B3LYP-D4/C-PCM run on second saddle point on the aqueous HO₂⁻ oxidation pathway of the Ge-Si bond of Ge(SiH₃)F₂-SiH₃, a cluster model of SiGe, 3 further explicit waters, etchant at 1 mol/L, multistep oxidation; at this point: Si-O forms and Ge-O breaks finished: Ge–Si distance to the leaving group = 2.415 angstrom, magnitude of the imaginary frequency ν‡ = 65 cm⁻¹